DFT results

| Compound | System | Theory | Remark | Harmonic wavenumber [cm-1] |
|---|---|---|---|---|
| otherwise H-covered Si(110) | loss peak (mostly the Si-H stretch of SiH bonded to three Si; the lower in wavenumber of 2 such) in the infrared difference spectrum (after less before, reacting groups only, field normal to the surface, 20 cm-1 line width) of the step SiH2Cl* → SiH* + HCl(g) (at two bonded surface atoms (Si-SiH2Cl and Si-H)), 1.3 nm² cell | r2SCAN+rVV10 | the product may have lower forms | 2129 |
| amorphous SiO$_2$ with a surface OH density of 4.1 nm⁻² | loss peak (mostly the O-H stretch of hydrogen-bonded OH bonded to Si; the higher in wavenumber of 2 such) in the infrared difference spectrum (after less before, reacting groups only, field normal to the surface, 20 cm-1 line width) of the step O-H* + SiMe3Cl → O-SiMe3* + HCl, 1.5 nm² cell | r2SCAN+rVV10 | such values missed their lab check in r2SCAN+rVV10; one small patch, and a learned potential made the glass; the product may have lower forms | 3676 |